rVV10 gives P substituting for S (site 1 of 3) in WMo3S3Se5 (Pm) (1 in 6) a ΔE_sub of 1.63 eV. r2SCAN+SOC gives the Cs_K defect (site 1 of 2) in dipotassium diselenide (#189) (1/18 substitution) (remark: doubtful: it includes the strain energy of another functional's geometry) a ΔE_sub of 0.17 eV. SevenNet-0 (machine-learned potential) gives the Cd_Ga defect in Ga3Sr3Si2SbO14 (#150) (1/6 substitution) a ΔE_sub of 3.51 eV. HSE gives Hf substituting for Nb in Ba3SrNb2O9 (P-3m1) (1 in 4) (remark: doubtful: it includes the strain energy of another functional's geometry) a ΔE_sub of 1.20 eV. HSE predicts that the As_Se defect (next to 4 La and 1 Se) in lanthanum diselenide (#12) (1/16 substitution) (remark: doubtful: it includes the strain energy of another functional's geometry) has a ΔE_sub of 1.73 eV. LDA gives the Cd_Au defect (next to 10 Au and 2 Sc) in Sc-Au compound ScAu5 (#189) (1/30 substitution) (remark: doubtful: it includes the strain energy of another functional's geometry) a ΔE_sub of -0.25 eV. HSE gives Ta substituting for Cu in stannite Cu2ZnGeSe4 (I-42m) (1 in 8) (remark: doubtful: it includes the strain energy of another functional's geometry) a ΔE_sub of 2.67 eV. LDA predicts that the Br_Te defect (site 2 of 7) in Pd3HfTe7Se (#156) (1/21 substitution) (remark: doubtful: it includes the strain energy of another functional's geometry) has a ΔE_sub of -0.48 eV. vdW-DF-C09 gives the W_Bi defect in copper bismuth selenide (Cu3BiSe4) (#121) (1/4 substitution) (remark: doubtful: it includes the strain energy of another functional's geometry) a ΔE_sub of 0.96 eV. LDA gives Se substituting for As (site 4 of 5) in In7GaAs5Sb3 (Pm) (1 in 10) (remark: doubtful: it includes the strain energy of another functional's geometry) a ΔE_sub of -0.11 eV. SOGGA gives the W_Nb defect (15-fold site) in Nb-Zn compound Nb6Zn7 (#166) (1/24 substitution) (remark: doubtful: it includes the strain energy of another functional's geometry) a ΔE_sub of 0.60 eV. mBEEF gives In substituting for Mg (next to 3 Se and 1 Te) in Mg2Cd4Se3Te3 (Cm) (1 in 6) (remark: doubtful: it includes the strain energy of another functional's geometry) a ΔE_sub of 2.20 eV.